Within r2SCAN meta-GGA, a free-standing 0.56 nm thick (100) film of PdSi (Pnma) (8 atomic layers, both faces Si-terminated and cut 0.97 Å above the next Pd layer, 300 K, current along [010], by projection on atomic spheres) is found to have a relative contribution of atomic layer 1 from the top (silicon) to the ballistic conductance of 8.2 %, a relative contribution of atomic layer 2 from the top (palladium) to the ballistic conductance of 17.2 %, a relative contribution of atomic layer 3 from the top (palladium) to the ballistic conductance of 17.6 % and a relative contribution of atomic layer 4 from the top (silicon) to the ballistic conductance of 7.0 %.
orthorhombic antipolar ZrO2 (space group No. 61, Pbca) containing titanium on 12.5% of its cation sites (epitaxially strained to the (111) plane of the polar phase at 0% biaxial strain, in its own lowest-energy orientation, single Zr28Ti4O64 SQS) was studied in DFT (PBEsol) (remark: not checked against measurements), where its total energy difference with respect to the Pca2_1 ferroelectric film equals -4.6 meV per formula unit.
Within PBEsol on HSE06 geometries, the Ti-Mg pair (Ti_Si–Mg_Si) in 4H-carborundum (P6_3mc, no. 186) (4H polytype, charge -1, spin 1/2, on the quasi-cubic site of Si and the quasi-cubic site of Si, about C1 symmetry, nucleus: Ti with 4 C at 1.92 to 2.03 Å, part of the defect, 4.97 Å from the atom with the most spin) (remark: transition-metal guests' couplings missed their lab check; much of the isotropic part may be the PAW potential's error; the orbital term is left out, and may be large) is found to have an A_iso(⁴⁷Ti) of 1.23 MHz.
Within r2SCAN-D4//ωB97X-D3(BJ), the prereaction complex for gas-phase formation of SiF3NHN(CH3)2 and HF from SiF4 and (CH3)2NNH2 by protonolysis (singlet state) (remark: not checked against measurements) is found to have a relative enthalpy at 298 K (vs. separated reactants) of -54.7 kJ/mol.
an H interstitial near the HfO2/GaN(0001) interface (1.1 Å into the amorphous HfO2 from interface 1, the Ga face, (0001), of GaN against HfO2, bonded to 1 O at charge +1, bonded to 1 Ga + 1 Hf at charge -1) was studied in r2SCAN meta-GGA (remark: one site in one model; shallow levels aren't counted), where its stable charge state q for E_F anywhere in the GaN band gap equals 1 e.
Within HSE06 hybrid DFT, the H-Si pair (H_i–Si_Ge) in diamond-cubic germanium (spin-polarized, total moment 0 μB at charge state +1 and 1 μB at charge state 0) (remark: one charge is never the lowest (negative U); such values missed their lab check) is found to have an E_rel (q = +1, from the q = 0 geometry) of 0.05 eV, a mean number of phonons emitted (Huang–Rhys factor) on relaxing in charge state +1 from the charge 0 geometry of 2.8, a 1D effective phonon energy ħΩ, charge +1, +1/0 CCD of 18 meV, a 1D effective phonon energy ħΩ, charge 0, +1/0 CCD of 17 meV and a PL FWHM (0 K, hole capture, initial charge 0) of 0.08 eV.
Within RPBE, the N-F pair (N_S–F_S) in 2H-moly disulfide (2H phase, experimental lattice parameters, -1 charge state, Cs symmetry) is found to have an average distance between the defect N atom and 3 neighboring Mo atoms of 1.984 angstrom and an average distance between the defect F atom and 2 neighboring Mo atoms of 2.220 angstrom.
Al(CH3)3* on Rh(111) bearing 2.5 pre-adsorbed N,N′-dimethylacetamidinate (Me-amd) ligands per nm² (1.57 nm² cell, Me-amd: N,N'-dimethylacetamidinate) was studied in RPBE//rev-vdW-DF2 (remark: the same calculation in rev-vdW-DF2 missed its lab check on clean surfaces; an adsorbed state may be short-lived), where its adsorption energy E_ads (negative = bound) equals 0.87 eV.
An ordered monolayer of the amine C10H6F17N (R-NH2 → RNH2*, R = 1H,1H,2H,2H-perfluorodecyl) on bare Ni(111) (2.75 molecules per nm², 1 per cell) was studied in BEEF-vdW on rev-vdW-DF2 geometries (remark: not checked against measurements; uncertain by about 0.2 μB), where its adsorption-induced change in the spin magnetic moment of the ferromagnetic slab equals -0.2 μB per molecule.
A Ga atom (neighbours O at 1.79, 1.80, 1.85 and 1.95 Å; nearest metal Ga at 2.73 Å; 2.97 Å from the defect) at interstitial H (charge +1; as a hydroxyl; nearest metals Ga at 2.4 Å, In at 2.6 Å, Ga at 2.7 Å, Ga at 2.9 Å and Ga at 3.0 Å) in amorphous InGaO_x (In/Ga = 1/5) was studied in HSE06 ΔSCF on r2SCAN geometries (remark: not checked against measurements; a learned potential made the glass; without the cell's charged background, about 0.2 eV higher per unit of positive charge), where its Ga 2p core-level binding energy shift relative to the Ga average in the defect-free film equals 0.02 eV.
The reaction SiCl4(g) + H* → SiCl3* + HCl(g) (exchange with a surface group; the two bonds swap partners) at a surface Si atom on H-passivated Si(001)-(2×1) (slab model with a 2.36 nm² lateral cell) was studied in RPBE//r2SCAN+rVV10 (remark: not checked against measurements), where its barrier height referenced to the adsorbed state equals 2.46 eV, its ΔE_TS with reactants at infinite separation as reference equals 2.72 eV, its reverse barrier from the adsorbed products equals 1.87 eV and its max(E_j − E_i) over all states i and later states j of the reaction path, including the desorbed state equals 2.72 eV.
Within one-shot HSE06 on r2SCAN+rVV10 orbitals and geometries, a free-standing (-111) slab of monoclinic (P21/c) HfO2 with 6 cation layers (bare, doped with 2 N for O and 1 O vacancy per 44 Å² cell, dopants in the second cation layer) (remark: not checked against measurements; includes a move of the O vacancy to the surface; the k-mesh can miss a band edge) is found to have an ionization energy of the surface near the dopants of 6.97 eV, an electron affinity (EA) at the face closest to the dopants of 1.71 eV, an electron affinity (E_vac − E_C), far face of 2.26 eV and a computed electronic band gap (counting any surface states) of 5.26 eV.
interstitial Ru in amorphous ZrSiO4 (charge state q = 0, arithmetic mean over cells) was studied in DD-PBE0 on r2SCAN geometries (remark: not checked against measurements; a learned potential made the glass; an electronic state is unsure), where its diffusion barrier for 10 Å of travel starting at the global-minimum site equals 2.02 eV.
tin-doped Ga2O3 in the α (R-3c) phase (Sn on 3.12% of Ga sites, 1.3×10²¹ Sn atoms per cm³) (neutral dopants arranged periodically, fixed undoped r2SCAN cell, without spin-orbit interaction) was studied in r2SCAN meta-GGA (remark: the same calculation in HSE06 missed its lab check), where its computed doped-minus-undoped band gap difference using the host-like band edges equals -0.068 eV.
Al-site Ge in the core of the 30° Al-core Shockley partial in cubic aluminium antimonide (F-43m, no. 216) (Burgers vector 1/6⟨112⟩, line along ⟨110⟩, glide plane (111), core structure: glide set, with its core atoms paired along the line, one defect per 17.5 Å of line) was studied in HSE06 on r2SCAN geometries (remark: the same calculation in r2SCAN missed its lab check in Si; includes the potential of a charged line, which depends on the cell), where its defect–dislocation interaction energy at defect charge q = +1, with attraction counted as positive equals 0.90 eV.
aqueous H2O2 oxidation, with NH3 participating, of the Si–Ge bond in a cluster mimicking SiGe (SiH(GeH3)2-GeH3) (stepwise oxidation by 1 molar preassociated etchant with 3 added explicit waters) was studied in B3LYP-D4/C-PCM (remark: this method missed its lab check; ωB97M-V's barriers for Ge and SiGe are far above those from measured etch rates), where its Gibbs free energy at 25 °C of the upper point relative to the lower point (points taken from the ωB97M-V barrier) equals 82.1 kJ/mol.
The Mg-Ge pair (Mg_Al–Ge_Al) in wurtzite aluminium nitride (P6_3mc, no. 186) (charge -1, spin 1/2, about C1 symmetry, nucleus: Mg with 4 N at 2.02 to 2.06 Å, part of the defect, 3.24 Å from the atom with the most spin) was studied in DD-PBE0 on HSE06 geometries (remark: this charge is never the stable one), where its C_Q(²⁵Mg) equals 2.74 MHz and its net unpaired spin inside the atomic Voronoi polyhedron equals 0.001 electrons.
A Ga atom (bonded to 4 O; 2.87 Å from the defect) at an O vacancy (charge +2; the missing O was bonded to 3 Ga; nearest metals Ga at 2.2 Å, Ga at 2.2 Å, Ga at 2.8 Å, Ga at 2.9 Å and Ga at 3.5 Å) in amorphous In-Ga oxide (In:Ga = 1:1) was studied in HSE06 on r2SCAN geometries (remark: such values missed their lab check; a learned potential made the glass), where its ⁷¹Ga quadrupolar coupling constant C_Q equals 8.1 MHz.
Within r2SCAN on HSE06 geometries, a Cd atom occupying an Al lattice site in α-aluminum(III) oxide (R-3c, no. 167) (charge +1, spin 1, about C3 symmetry, nucleus: Al with 6 O at 1.82 to 1.96 Å, 1.9 Å from the atom with the most spin, mean of 3 alike) (remark: the isotropic part lacks core polarization) is found to have an isotropic hyperfine parameter a for ²⁷Al of -5.91 MHz and a ²⁷Al dipolar hyperfine coupling b (A_∥ = a_iso + 2b) of -0.24 MHz.
Ru on Ti's site in tetragonal SrTiO3 (I4/mcm) (net spin 1 μB at charge -1 and 0 μB at charge -2) was studied in r2SCAN meta-GGA (remark: depends on the cell's size; may include a distortion of the host itself; such values missed their lab check), where its E_rel (q = -1, from the q = -2 geometry) equals 0.50 eV, its mean number of phonons emitted (Huang–Rhys factor) on relaxing in charge state -1 from the charge -2 geometry equals 8.5, its 1D effective phonon energy ħΩ, charge -1, -1/-2 CCD equals 36 meV, its E_rel (q = -2, from the q = -1 geometry) equals 0.50 eV, its mean number of phonons emitted (Huang–Rhys factor) on relaxing in charge state -2 from the charge -1 geometry equals 8.5 and its 1D effective phonon energy ħΩ, charge -2, -1/-2 CCD equals 37 meV.
Within PBE0-D3(BJ)//ωB97X-D3(BJ), the gas-phase dissociation RhCp(vtms)(CO) → Rh(vtms)(CO) + Cp (vtms: vinyltrimethylsilane) (remark: not checked against measurements) is found to have a BDE at 0 K of 3.45 eV.
Within r2SCAN+rVV10, an V monomer on V(110) (remark: this method missed its lab check on barriers; functionals disagree on its spin; the slab's magnetism may be an artefact) is found to have an E_d (hopping, easiest direction) of 0.125 eV.
Within RPBE//rev-vdW-DF2, the Si2H6* → SiH3SiH2* + H* step on a CoSi(100) slab with Co/Si termination and 3.2 Me-amd per nm² already adsorbed (1.56 nm² cell, Me-amd: N,N'-dimethylacetamidinate) (remark: the layer rearranges into a lower form than its reference; the layer has a lower arrangement that the search missed) is found to have an activation barrier for the back reaction starting from separately adsorbed products of 0.65 eV.
a free-standing (-111) slab of monoclinic (P21/c) Hf0.5Zr0.5O2 with 6 cation layers (Hf and Zr in alternate planes, with 2 H2O taken up on each face, doped with 2 N for O and 1 O vacancy per 44 Å² cell, dopants in the middle layers) was studied in r2SCAN+rVV10 (remark: not checked against measurements), where its average number of cation neighbors of N equals 4, its average N bond length equals 2.130 angstrom, its average atoms-in-molecules (AIM) charge on nitrogen equals -1.69 e, its shortest distance from O vacancy to N equals 2.24 Å, its N–N NN distance equals 3.70 angstrom and its mean change of the bond vectors well away from the dopants equals 0.03 angstrom.
CH3CH2O adsorbed on Mo(110) precovered with 2.3 (Cp) per nm² (1.75 nm² cell) was studied in RPBE//rev-vdW-DF2 (remark: the same calculation in rev-vdW-DF2 missed its lab check on clean surfaces; the clean surface's cell may differ in width), where its change in adsorption energy relative to the clean surface (positive = weaker binding) equals 0.47 eV.
tetragonal (P42/nmc) Hf0.5Zr0.5O2 with Mg on 3.12% of the cation sites, compensating vacancies on 1.56% of the O sites and uncompensated vacancies on 1.56% of the O sites (stress-free, one quasi-random Zr16Hf15MgO62 cell) was studied in r2SCAN+rVV10 (remark: the atoms moved further after the cell was relaxed, which leaves some stress), where its Mg effective coordination number equals 5.1, its average bond length of Mg equals 2.102 angstrom, its Hf effective coordination number equals 6.5, its average bond length of Hf equals 2.126 angstrom, its Zr effective coordination number equals 6.5 and its average bond length of Zr equals 2.153 angstrom.
Within RPBE on rescaled r2SCAN geometries, a free-standing (010) nanofilm (thickness 0.74 nm) of orthorhombic dinickel silicide (Pnma, no. 62) (4-atomic-layer film with current flowing along [001] at 300 K) (remark: not checked against measurements) is found to have a conductance per unit width in the ballistic limit (Fermi energy shifted by -0.2 eV) of 4.90 G₀/nm, a conductance per unit width in the ballistic limit (Fermi energy shifted by -0.1 eV) of 4.64 G₀/nm, a conductance per unit width in the ballistic limit (Fermi energy shifted by +0.1 eV) of 6.77 G₀/nm and a conductance per unit width in the ballistic limit (Fermi energy shifted by +0.2 eV) of 6.77 G₀/nm.
the AlH(Me-amd) fragment at the Al/Ru-terminated RuAl (110) surface (Me-amd: N,N'-dimethylacetamidinate) was studied in rev-vdW-DF2, where its length of the C–C bond in the adsorbed state equals 1.49 angstrom and its internal Al-H bond length of the adsorbate equals 1.93 angstrom.
the bond-breaking step N2H4* → NH2NH* + hydrogen adatom on ruthenium (0001) with a preadsorbed CH2CHCHCH2 density of 2.0 nm⁻² (slab area 1.02 × 10⁻¹⁴ cm² per cell) was studied in RPBE//rev-vdW-DF2 (remark: any barrier to entering the layer is left out), where its transition-state energy relative to the gas-phase reactant equals 0.63 eV.
polar orthorhombic (Pca21) Hf0.5Zr0.5O2 with La on 3.12% of the cation sites and H on 1.56% of the anion sites (stress-free, one quasi-random Zr16Hf15LaO63H cell) was studied in r2SCAN+rVV10, where its La effective coordination number equals 7.0, its average bond length of La equals 2.361 angstrom, its Hf effective coordination number equals 6.8, its average bond length of Hf equals 2.133 angstrom, its Zr effective coordination number equals 6.7 and its average bond length of Zr equals 2.144 angstrom.
A Ru interstitial defect in C-type dysprosium sesquioxide was studied in G0W0 from r2SCAN + r2SCAN relaxation energies (remark: a lower state may be missing; less sure for a partly filled d or f shell; an unsure finite-size correction; the host's gap may be too narrow; not converged with the cell's size; not checked against measurements), where its (+2/+3) CTL above the VBM equals 1.65 eV.
An In atom (bonded to 6 O at 2.10 to 2.44 Å) in glassy In2O3 (pristine, quenched model 5) was studied in r2SCAN with semicore states (remark: such values missed their lab check, which had only other elements; a learned potential made the glass), where its ¹¹⁵In quadrupolar coupling constant C_Q equals 162 MHz.